compound & space group & theory & result \\
\hline
Rh2ZnGa & P4/mmm & PET-MAD-S 1.6 (machine-learned potential) & shear modulus (Hill average) 88.09 GPa; Young's modulus (Hill average) 227.5 GPa; elastic constant C11 296.7 GPa; elastic constant C12 128.2 GPa; elastic constant C13 124.9 GPa; elastic constant C33 284.9 GPa \\
SiSe$_2$ & I$\bar{4}$2d & r²SCAN & shear modulus (Hill average) 17.37 GPa; Young's modulus (Hill average) 42.22 GPa; elastic constant C11 48.35 GPa; elastic constant C12 -1.21 GPa; elastic constant C13 23.79 GPa \\
In$_4$NPAs$_2$ & P$\bar{4}$m2 & GGA-PBEsol & shear modulus (Hill average) 28.98 GPa; Young's modulus (Hill average) 76.48 GPa; elastic constant C11 117.8 GPa; elastic constant C12 40.86 GPa; elastic constant C13 56.78 GPa; elastic constant C33 91.48 GPa \\
Ag$_2$HgSnSTe$_3$ & Cm & r²SCAN & shear modulus (Hill average) 13.24 GPa; Young's modulus (Hill average) 35.80 GPa; Poisson's ratio (Hill average) 0.352; longitudinal speed of sound in a polycrystal 3.039 km/s; transverse speed of sound in a polycrystal 1.451 km/s; elastic Debye temperature 154.1 K \\